Calculated properties

Al₃B₃As₄Sb₂ (space group #156) ((0001) plane strained biaxially by +0.75%) was studied in SevenNet-l3i5+D3(BJ) (machine-learned potential) (remark: without LO-TO splitting), where its highest Γ-point phonon frequency equals 704 cm-1.
ZrMgN₂ (space group #166) ((0001) plane strained biaxially by +2%) was studied in LC-ωPBE, where its calculated bandgap energy equals 6.97 eV.
Bi2OSe2 (space group C2/m) was studied in HSE06+D3(BJ) (remark: without LO-TO splitting), where its highest Γ-point phonon frequency equals 557 cm-1.
Hf2PdSb3 (space group P-4m2) was studied in r2SCAN, where its volume per atom equals 22.1 Å³/atom.